Compound & Symmetry & Theory & ΔH$_{f}$ [eV per atom] \\
\hline
Al$_{5}$O$_{3}$N$_{3}$ & Pmm2, No. 25 & r²SCAN & -2.28 \\